compound, functional, remark, "energy per atom to add ML 3, referenced to strain-free bulk metal [eV]"
pseudomorphic Nb on bare cubic TaN(100), r2SCAN+rVV10, "this method missed its lab check on wetting; includes a change of the substrate itself; a soft, vacancy-free slab, unlike the real crystal", -0.04